the zirconium niobium telluride ZrNb2Te6 (C2/m) was studied in rVV10, where its bulk modulus B equals 36 GPa. Within DFT-PBEsol, ordered Hf0.75Zr0.25O2 (I-42m) is found to have a bulk modulus B of 202 GPa. AlIn2N2Sb (Cm) was studied in DFT (r2SCAN), where its bulk modulus B equals 98 GPa. CN4Zr5 (Immm) was studied in PET-OMAD-S (machine-learned potential), where its bulk modulus B equals 232 GPa. Al4NPAs2 (I-42m) was studied in GFN1-xTB (tight binding), where its bulk modulus B equals 73 GPa. the Nb-Fe compound Nb2Fe (I4/mcm) was studied in MEAM (force field), where its bulk modulus B equals 171 GPa. AgAsIn2Te2 (I-4m2) was studied in DFT-PBEsol (remark: doubtful: it relaxed to a cell whose proportions differ from the given one's by over 8%), where its bulk modulus B equals 48 GPa. Fe9Mo3Co2 (Amm2) was studied in EAM (force field), where its bulk modulus B equals 199 GPa.